First-principles data

| Compound | System | Method | Remark | Result |
|---|---|---|---|---|
| AlN:Sc (16.7 cat%), layered hexagonal structure with the layers fixed flat | epitaxially strained to the (0001) plane of the wurtzite phase at +3% biaxial strain, single Al₄₀Sc₈N₄₈ SQS | DFT-LDA | not checked against measurements | energy relative to the wurtzite film 95.0 meV per formula unit |
| bare TiN(100) slab | reaction [C4H9S]* + Ru(C6H6)(chd) → [C4H9S]Ru(C6H6)* + chd (Ru(C6H6)(chd) = (benzene)(1,3-cyclohexadiene)ruthenium) at a full inhibitor layer of butanethiol (bound by BuSH → C4H9S* + ½ H2; 5.6 per nm²), lateral cell area: 1.78 nm² | optB88-vdW//r2SCAN+rVV10 | not checked against measurements; from a constrained structure, not a true saddle; its electronic state is in doubt; the reference layer relaxed to a lower form | transition-state energy (relative to the separated reactants) 5.10 eV; activation barrier (from the adsorbed state) 5.71 eV |